1. ScFrS$_2$ [C2/c, no. 15]: r2SCAN E$_f$ -1.83 eV atom⁻¹
2. GdRb$_3$F$_6$ [P-3m1, no. 164]: r2SCAN E$_f$ -3.50 eV atom⁻¹
3. NbI4F [I4/m]: r²SCAN+rVV10 E$_f$ -1.07 eV atom⁻¹
4. Li7Cr3O10 [Fddd]: r2SCAN E$_f$ -2.20 eV atom⁻¹
5. Nb6Si2O11 [P-3m1]: r2SCAN E$_f$ -2.56 eV atom⁻¹
6. Zn2(PO4)(OH) [P-1]: r²SCAN+rVV10 E$_f$ -1.96 eV atom⁻¹
7. WScB$_3$ [Cmcm, no. 63]: r2SCAN E$_f$ -0.73 eV atom⁻¹
8. NbBr$_5$ [C2/m, no. 12]: r²SCAN+rVV10 E$_f$ -1.01 eV atom⁻¹; vs measured: NbBr5 (phase not stated): formation enthalpy = -0.96016 eV/atom (298 K)
9. MnV2O4 [I41/amd]: r²SCAN+U+rVV10 E$_f$ -2.42 eV atom⁻¹
10. AlAuTi [F-43m, no. 216]: r2SCAN E$_f$ -0.51 eV atom⁻¹
11. SnClF [Pnma, no. 62]: HSE06+D3 E$_f$ -1.74 eV atom⁻¹
12. AlPtGd [Pnma, no. 62]: r2SCAN E$_f$ -1.18 eV atom⁻¹
13. TlCs$_5$Te$_2$S [Pm, no. 6]: optB86b-vdW E$_f$ -0.99 eV atom⁻¹
14. ZnPt$_2$Sc [Fm-3m, no. 225]: r2SCAN E$_f$ -0.99 eV atom⁻¹
15. NaMn3O6 [P1]: r2SCAN E$_f$ -2.02 eV atom⁻¹
16. ordered Ge$_{0.5}$Si$_{0.5}$H$_3$Br [Cm, no. 8]: r²SCAN+D4 E$_f$ -0.18 eV atom⁻¹
17. NaPF$_6$ [Fm-3m, no. 225]: PBE E$_f$ -2.72 eV atom⁻¹
18. NiV$_4$P [P4/mcc, no. 124]: r2SCAN E$_f$ -0.41 eV atom⁻¹
19. WCsF$_7$ [R3m, no. 160]: PBE E$_f$ -2.77 eV atom⁻¹
20. VIrPt2 [P4/mmm], no spin: r2SCAN E$_f$ -0.42 eV atom⁻¹
21. AlIn$_2$I$_7$ [P1, no. 1]: r²SCAN+rVV10 E$_f$ -0.61 eV atom⁻¹
22. Co$_2$MgS$_4$ [Fd-3m, no. 227]: r2SCAN E$_f$ -0.78 eV atom⁻¹
23. V$_2$NbFeO$_7$ [P-1, no. 2]: r²SCAN+U E$_f$ -2.48 eV atom⁻¹
24. LiMnO$_5$S [P-1, no. 2]: r²SCAN+U E$_f$ -1.91 eV atom⁻¹
25. GeAs$_2$Te$_4$ [R-3m, no. 166]: r²SCAN+rVV10 E$_f$ 0.00 eV atom⁻¹
26. YNi2Al3 [P6/mmm]: PBE E$_f$ -0.64 eV atom⁻¹
27. NaCrF3 perovskite [P-1]: r²SCAN+U E$_f$ -2.81 eV atom⁻¹
28. MoO$_2$Cl$_2$ [P4/mbm, no. 127]: PBE E$_f$ -1.50 eV atom⁻¹; vs measured: MoO2Cl2 (phase not stated): formation enthalpy = -171.4 kcal/mol (298 K)
29. RhO$_2$H [Pmn2$_1$, no. 31]: r2SCAN E$_f$ -1.02 eV atom⁻¹
30. Be$_7$B$_{11}$ [C222, no. 21]: PBE E$_f$ -0.03 eV atom⁻¹
31. CuLi$_5$N$_2$ [P6/mmm, no. 191]: r2SCAN E$_f$ -0.42 eV atom⁻¹
32. Ta$_4$EuC$_2$N$_3$ [P6$_3$mc, no. 186]: r2SCAN E$_f$ -1.04 eV atom⁻¹